Calculated properties

DFT-PBEsol gives BaPbS2 in R-3m (remark: doubtful) a harmonic mean of the directional hole effective masses of 0.358 m_e.
DFT-PBEsol gives a neutral Si antisite on the Li site (13-fold site) in Li2Si in R-3m (24-atom cell) an average displacement of first-nearest-neighbor atoms away from the defect site of -0.051 Å and a greatest distance moved by any host atom of 1.103 Å.
DFT-PBE predicts that a (100)-oriented trirutile magnesium antimonate surface (7.0 Å film) has an ionization potential of 8.17 eV.
PBE0 predicts that a (11-20)-oriented rhombohedral BiAlO3 surface (10.7 Å film) has an ionization potential of 6.91 eV.
DFT-PBEsol gives a (11-20)-oriented FeCoNi surface in P3m1 (4.9 Å film) a vacuum work function of 4.40 eV.
DFT-r2SCAN predicts that Cs2SnCl2I4 in I4/mmm has an atomic volume of 42.1 Å^3/atom.
DFT (LDA) gives As substituting for C (3-fold site) in TiAl3C3 in P63/mmc (1 in 18) (remark: doubtful: it includes the strain energy of another functional's geometry) a substitution energy of 0.69 eV.
MACE-MPA-0 (machine-learned potential) predicts that TiNiSi2 in Pmn21 has a formation energy of -0.57 eV atom⁻¹.
LAK predicts that InGaPSb in Pm (remark: doubtful: it includes the strain energy of another functional's geometry) has a formation energy of -0.29 eV atom⁻¹.
DFT-r2SCAN predicts that substitutional Si on the Al site (site 3 of 3) in Al3GaO6 in Cm (1 in 12) has a unit-cell parameter a of 12.07 Å, a b lattice parameter of 2.955 Å, a lattice constant c of 5.664 Å, an avg. dopant–NN distance (4 neighbors) of 1.652 Å and a relative change in mean atomic volume of 1.373 %.
DFT (LDA) predicts that a (11-20)-oriented Hf4C3N surface in R-3m (4.9 Å film) has a vacuum work function of 3.86 eV.
DFT-PBE gives substitutional Br on the Te site (3-fold site) in a sheet of GeBi2Te4 (1 in 16) a unit-cell parameter a of 4.394 Å, a thickness t measured between outermost atomic centres of 10.97 Å, an avg. dopant–NN distance (3 neighbors) of 3.111 Å and a relative variation of the area per atom of 1.396 %.